formula, space group, case, functional, remark, ionization potential (IP) [eV]
monoclinic RhSbO4(010), P2_1/c, thickness t = 9.2 Å, r²SCAN, -, 6.37
tetragonal In2GaPSb2(100), I-4m2, thickness t = 8.7 Å, mBEEF, -, 4.92
Ag2TeI6, P-31m, "sheet, 1 layer", r²SCAN, -, 6.09
monoclinic ordered Cd0.8Zn0.2Te(010), Cm, thickness t = 6.8 Å, GGA-PBEsol, -, 5.24
monoclinic ZnSeF(100), C2, thickness t = 17.0 Å, GGA-PBEsol, -, 5.79
trigonal ordered AlAs0.25Sb0.75(11-20), P3m1, thickness t = 6.4 Å, LDA, -, 5.17
orthorhombic AlAsO4(100), Cmmm, thickness t = 6.0 Å, r2SCAN+rVV10, -, 8.32
monoclinic In8TeS2Se5, Pm, "nanosheet, N = 2 layers", HSE06+D3, doubtful, 5.97